{"compound": "rhombohedral GeBi2Te4", "space_group": "R-3m, No. 166", "system": "substitutional Nb impurity at the Bi site, 1 in 8", "method": "r2SCAN+rVV10", "length of lattice vector a [Å]": 4.326, "unit cell dimension c [Å]": 41.64, "⟨d_NN⟩ (dopant site, 6-fold coordination) [Å]": 2.908, "volumetric strain based on volume per atom [%]": -1.419}
{"compound": "trigonal CoAs2O6", "space_group": "P-31m, No. 162", "system": "(10-11) surface plane, 12.1 Å film", "method": "r2SCAN+rVV10", "remark": "not the ground state; doubtful: it includes the strain energy of another functional's geometry", "specific surface energy [J/m²]": 1.26}
{"compound": "trigonal Sc-Rh-Ga compound Sc2Rh3Ga", "space_group": "P-3m1, No. 164", "system": "(10-10) surface plane, 7.6 Å film", "method": "vdW-DF2", "workfunction [eV]": 3.70}
{"compound": "Hf3TiS4Se4", "space_group": "P-3m1", "method": "N12-SX", "theoretical widest gap in the density of states around E_F [eV]": 0.502, "theoretical highest occupied to lowest unoccupied eigenvalue gap [eV]": 0.502}
{"compound": "rhombohedral magnesium bismuth oxide MgBiO3", "space_group": "R-3, No. 148", "method": "MACE-MPA-0 (machine-learned potential)", "formation energy [eV atom⁻¹]": -1.78}
{"compound": "Au4Ag", "space_group": "C2/m", "system": "(110) surface, 10.3 Å film", "method": "r2SCAN+SOC", "workfunction [eV]": 4.86}
{"compound": "trigonal magnesium beryllium phosphide MgBe2P2", "space_group": "P-3m1, No. 164", "system": "(10-11) surface plane, 14.0 Å film", "method": "SCAN", "theoretical direct band gap [eV]": 2.069}
{"compound": "hexagonal Ti-Co-Al compound TiCoAl", "space_group": "P6_3/mmc, No. 194", "method": "SevenNet-l3i5 (machine-learned potential)", "lowest zone-center optical phonon frequency (negative if imaginary) [1/cm]": 54.40}
{"compound": "tetragonal vanadium boride V3B2", "space_group": "P4/mbm, No. 127", "system": "substitutional Sn impurity at the vanadium site (12-fold site), 1 in 18", "method": "LDA", "mean density of states in a window of roughly ±0.4 eV centred on E_F [states/eV per atom]": 0.422}
{"compound": "monoclinic BiSbSTe2", "space_group": "Cm, No. 8", "method": "PET-OMAD-S+D3(BJ) (machine-learned potential)", "lowest zone-center optical phonon frequency (negative if imaginary) [1/cm]": 44.35}
{"compound": "cubic Mg-La-Ag compound Mg2LaAg", "space_group": "F-43m, No. 216", "system": "substitutional K impurity at the La site, 1 in 8", "method": "PET-OMat-S (machine-learned potential)", "ΔE_sub [eV]": 1.65}
{"compound": "rhombohedral perovskite LaGaO3", "system": "substitutional Er impurity at the La site, 1 in 6", "measured": "undoped LaGaO3 (orthorhombic perovskite, Pnma): band gap 4.4 eV", "method": "PBE0", "remark": "doubtful", "theoretical widest gap in the density of states around E_F [eV]": 6.178}